{"compound": "ZnSe2O5", "space_group": "Pbcn", "method": "r²SCAN", "electron effective mass m_n* (density of states) [m₀]": 1.8, "conduction band effective density of states N_c at 300 K [per cm³]": 6e+19, "energy distance from the lowest conduction band to the next [eV]": 0.39, "effective hole mass [m₀]": 1.4, "density of states effective mass of holes [m₀]": 1.7, "effective density of states in the valence band at 300 K [per cm³]": 5.8e+19}
{"compound": "Sr3FeScO6", "space_group": "R-3c", "method": "r2SCAN+U", "electron effective mass m_n* (density of states) [m₀]": 20, "conduction band effective density of states N_c at 300 K [per cm³]": 2.3e+21, "energy of the next same-spin conduction band above the lowest conduction band [eV]": 0.27, "effective hole mass [m₀]": 48, "density of states effective mass of holes [m₀]": 22, "effective density of states in the valence band at 300 K [per cm³]": 2.6e+21}
{"compound": "C6H7Cl2N", "space_group": "P-1", "method": "r2SCAN+rVV10", "electron effective mass m_n* (density of states) [m₀]": 6.2, "conduction band effective density of states N_c at 300 K [per cm³]": 3.9e+20, "energy distance from the lowest conduction band to the next [eV]": 0.21, "effective hole mass [m₀]": 9.5, "density of states effective mass of holes [m₀]": 13, "effective density of states in the valence band at 300 K [per cm³]": 1.1e+21}
{"compound": "Al2LaBa3O8", "space_group": "P2/c", "method": "r²SCAN", "electron effective mass m_n* (density of states) [m₀]": 9.7, "conduction band effective density of states N_c at 300 K [per cm³]": 7.5e+20, "energy of the next same-spin conduction band above the lowest conduction band [eV]": 0.04, "effective hole mass [m₀]": 9.7, "density of states effective mass of holes [m₀]": 11, "effective density of states in the valence band at 300 K [per cm³]": 8.6e+20}
{"compound": "ZnHgMgF6", "space_group": "P-31c", "method": "r²SCAN", "electron effective mass m_n* (density of states) [m₀]": 0.52, "conduction band effective density of states N_c at 300 K [per cm³]": 9.4e+18, "energy distance from the lowest conduction band to the next [eV]": 1.21, "effective hole mass [m₀]": 3.1, "density of states effective mass of holes [m₀]": 7.0, "effective density of states in the valence band at 300 K [per cm³]": 4.6e+20}
{"compound": "CaTbInBr6", "space_group": "P-31c", "method": "r2SCAN+rVV10", "electron effective mass m_n* (density of states) [m₀]": 2.6, "conduction band effective density of states N_c at 300 K [per cm³]": 1e+20, "energy distance from the lowest conduction band to the next [eV]": 0.00, "effective hole mass [m₀]": 0.79, "density of states effective mass of holes [m₀]": 0.75, "effective density of states in the valence band at 300 K [per cm³]": 1.6e+19}
{"compound": "β-AgVO3", "space_group": "Cm", "method": "r²SCAN", "electron effective mass m_n* (density of states) [m₀]": 6.5, "conduction band effective density of states N_c at 300 K [per cm³]": 4.1e+20, "energy distance from the lowest conduction band to the next [eV]": 0.02, "effective hole mass [m₀]": 7.5, "density of states effective mass of holes [m₀]": 13, "effective density of states in the valence band at 300 K [per cm³]": 1.2e+21}
{"compound": "Sn2Ba3P4", "space_group": "C2/c", "method": "r2SCAN+rVV10", "electron effective mass m_n* (density of states) [m₀]": 0.47, "conduction band effective density of states N_c at 300 K [per cm³]": 8e+18, "energy distance from the lowest conduction band to the next [eV]": 1.27, "effective hole mass [m₀]": 0.34, "density of states effective mass of holes [m₀]": 0.61, "effective density of states in the valence band at 300 K [per cm³]": 1.2e+19}
{"compound": "Al2CaO4", "space_group": "P21", "method": "r²SCAN", "electron effective mass m_n* (density of states) [m₀]": 0.45, "conduction band effective density of states N_c at 300 K [per cm³]": 7.6e+18, "energy distance from the lowest conduction band to the next [eV]": 1.84, "effective hole mass [m₀]": 5.7, "density of states effective mass of holes [m₀]": 4.7, "effective density of states in the valence band at 300 K [per cm³]": 2.6e+20}
{"compound": "CuNi2SbO6", "space_group": "R3", "method": "r2SCAN+U", "electron effective mass m_n* (density of states) [m₀]": 17, "conduction band effective density of states N_c at 300 K [per cm³]": 1.7e+21, "energy of the next same-spin conduction band above the lowest conduction band [eV]": 0.07, "effective hole mass [m₀]": 9.3, "density of states effective mass of holes [m₀]": 15, "effective density of states in the valence band at 300 K [per cm³]": 1.4e+21}
{"compound": "RhRbH4", "space_group": "P-1", "method": "r²SCAN", "electron effective mass m_n* (density of states) [m₀]": 1.9, "conduction band effective density of states N_c at 300 K [per cm³]": 6.4e+19, "energy distance from the lowest conduction band to the next [eV]": 0.82, "effective hole mass [m₀]": 1.7, "density of states effective mass of holes [m₀]": 9.3, "effective density of states in the valence band at 300 K [per cm³]": 7.2e+20}
{"compound": "SnGa4Te7", "space_group": "Pc", "method": "r2SCAN+rVV10", "electron effective mass m_n* (density of states) [m₀]": 0.64, "conduction band effective density of states N_c at 300 K [per cm³]": 1.3e+19, "energy distance from the lowest conduction band to the next [eV]": 0.00, "effective hole mass [m₀]": 0.72, "density of states effective mass of holes [m₀]": 1.1, "effective density of states in the valence band at 300 K [per cm³]": 2.9e+19}